Crystal  Space group  System  Functional  Result
Ba4PS2  Cmcm, #63  -  DFT-HSE06  calculated lowest direct bandgap 0.30 eV
SrGeOSe2  P212121, #19  electron transport  r2SCAN+SOC  largest ratio of power factor to scattering time at room temperature 5.9 ×10¹⁰ W/(m K² s); largest ratio of power factor to scattering time at 600 K 12 ×10¹⁰ W/(m K² s); largest ratio of power factor to scattering time at 900 K 18 ×10¹⁰ W/(m K² s)
Ba3P4O13 (barium tetraphosphate)  P-1, #2  evaluated at temperature T = 300 K  DFT-r2SCAN  median mean free path of heat carriers 3.8 nm; κ-weighted median phonon relaxation time 2.3 ps
CaRhPtGa2  I-4m2  -  DFT-r2SCAN  V_zz at the Pt nucleus 11.9 ×10²¹ V/m²; η_Q(Pt) 0.00; η_Q(Ga) 0.09
InBa3N  P-1, #2  -  r2SCAN+rVV10  energy above the hull (EAH) 64 meV per atom; density of states at the Fermi level 0.33 per eV per atom; unenhanced Sommerfeld coefficient γ 3.85 mJ/(mol K²)
spinel Cu2GeO4  I41/amd  -  DFT-r2SCAN  Cu root mean square displacement (1D RMSD) at 0 K 0.041 Å; Ge root mean square displacement (1D RMSD) at 0 K 0.035 Å; O root mean square displacement (1D RMSD) at 0 K 0.056 Å
SnCdAg2S4  Pm, #6  -  HSE06+SOC  intrinsic Seebeck coefficient along the direction of highest electrical conductivity at room temperature -241 μV/K; intrinsic Seebeck coefficient along the direction of highest electrical conductivity at 600 K -164 μV/K; intrinsic Seebeck coefficient along the direction of highest electrical conductivity at 900 K -146 μV/K; Seebeck coefficient α without doping (second most conductive axis, T = 300 K) -615 μV/K; Seebeck coefficient α without doping (second most conductive axis, T = 600 K) -308 μV/K; Seebeck coefficient α without doping (second most conductive axis, T = 900 K) -201 μV/K
Sr2Sn3  Immm  -  DFT-r2SCAN  fraction of daylight transmitted by a 10-nm-thick film 31 %
FeScGe  P-62m, #189  -  r2SCAN+SOC  orbital moment μ_L of Fe with magnetisation parallel to [120] 0.063 μB; orbital moment μ_L of Fe for spins parallel to the a axis 0.061 μB
Cs5BiMo4O16  C2/c  Bi on Mo's site, site 8f at 0.21 0.31 0.64, in the growth that favours it most  r2SCAN with HSE06 band edges  formation energy at the VBM for charge state +3 0.42 eV; formation energy at the VBM for charge state +2 1.42 eV
B-terminated ZrB2(0001)/Bi(0001) interface  -  -  r2SCAN+rVV10  work of adhesion (capped at twice the metal surface energy) 0.48 J/m²
NbGaBa2O6  Fm-3m, #225  gallium on the niobium site (Ga_Nb), at the chemical potential limit most favorable to the defect  r2SCAN with HSE06 band edges  defect formation energy E^f for a mid-gap Fermi level 0.37 eV
half-Heusler TiPtGe  F-43m  holes  HSE06+SOC  Seebeck coefficient at 900 K and a carrier concentration of 1e+18 cm⁻³ 747 μV/K; Seebeck coefficient at 900 K and a carrier concentration of 1e+19 cm⁻³ 552 μV/K; Seebeck coefficient at 900 K and a carrier concentration of 1e+20 cm⁻³ 356 μV/K; Seebeck coefficient at 900 K and a carrier concentration of 1e+21 cm⁻³ 176 μV/K
WTa  Cm, #8  -  DFT-r2SCAN  lowest plasmon frequency 22.76 eV; hyperbolic bandwidth 0.00 eV
ZnAuCaBa  Amm2, #38  Au-197 Mossbauer data  DFT-r2SCAN  Au Mössbauer ΔE_Q -1.85 mm/s; V_zz at the Au nucleus -17.4 ×10²¹ V/m²; η_Q(Au) 0.06
Tl2K2Te2Se  C2/m, #12  -  r2SCAN+rVV10  V_zz at the Tl nucleus -19.7 ×10²¹ V/m²